First-principles data

Pt3TaS3Se5 in P3m1
functional: MS0
density of states within about 0.4 eV of the Fermi level: 0.315 states/eV per atom

CdAl2O4 in Imma
functional: HSE06
volume: 10.5 Å³/atom